## KLaHf2O6 [Amm2]
DFT (r2SCAN) results
electron effective mass m*: 0.66 m0

## SnCO4 [P2]
WC results
electron effective mass m*: 0.41 m0

## ordered W0.25Mo0.75S1.5Se0.5 [P-6m2]
GFN1-xTB (tight binding) results
remark: doubtful: it relaxed to a cell whose proportions differ from the given one's by over 8%
electron effective mass m*: 0.81 m0

## AuAlAsCl [R3m]
PBEsol+D3(BJ) results
electron effective mass m*: 0.20 m0

## Al3TaO7 [C2221]
DFT-PBE results
electron effective mass m*: 0.78 m0

## PbSrTi2O6 [P4mm]
revPBE results
remark: doubtful
electron effective mass m*: 0.66 m0

## ordered SnS0.5Se1.5 [P-3m1], (0001)-plane biaxial strain: -3%
PBE+D3(BJ) results
remark: doubtful: the gap is so narrow that the bands may be inverted
electron effective mass m*: 0.32 m0

## Li2TiTeO6 [R3]
DFT (LDA) results
electron effective mass m*: 1.01 m0

## TlI [F-43m]
DFT-PBEsol results
electron effective mass m*: 0.66 m0

## YAlN2 [P4/mmm]
DFT-PBE results
electron effective mass m*: 0.07 m0

## cubic CsSnBr3 [Pm-3m], -2% uniaxial strain along [110]
DFT-PBE results
electron effective mass m*: 0.14 m0

## HfZrO4 [Pmmn], +1% uniaxial strain along [100], other dimensions held
AM05 results
electron effective mass m*: 0.85 m0

## AgMnAsS3 [Cc]
DFT-PBE results
remark: not the ground state; doubtful
electron effective mass m*: 1.73 m0

## GeSi3O8 [P3], -0.5% biaxial strain in the (0001) plane
DFT-PBEsol results
electron effective mass m*: 1.36 m0

## Bi5Sb3Se12 [Pm], +1.8% shear deformation between [100] and [010]
r2SCAN+rVV10 results
electron effective mass m*: 0.36 m0

## BaPbZr2O6 [Cm]
DFT (LDA) results
electron effective mass m*: 0.67 m0